crystal & space group & case & theory & remark & result \\
\hline
CoRhRuTa & #47 & 7.5 GPa & r2SCAN meta-GGA & - & V/N 13.3 Å^3/atom \\
BiSbSeTe2 & R3m & - & PET-MAD-S 1.6+D3(BJ) (machine-learned potential) & without LO-TO splitting & highest Γ-point phonon frequency 175 cm⁻¹ \\